Computed values

[PBE0-1/3] Ba6Au3SbAs2 (space group Immm): calculated E_gap = 1.8 eV
[r²SCAN+SOC] Sc4Pt2Zn (space group R-3m), Mg-on-Sc substitution (11-fold site), site fraction 1/16: energy of substitution = 0.3 eV